crystal  space group  system  method  remark  result
gallium-doped silicon grown at 450 °C with a dopant concentration of 10^16.2 cm⁻³  -  -  HSE (25% exact exchange in Si, 33% in Ge) defect energies with mass action  an upper limit  log10 of the compensating charge per cm³ 12
CuPtPd  C2/m  (13-1) face  r2SCAN  -  work function 5.25 eV